1. orthorhombic Ba4Fe2PtO10 (barium iron platinum oxide) (space group Cmce): r2SCAN+U occupation n_2p per O atom 5.1, O 2p-band center vs. VBM (occupied states) -2.81 eV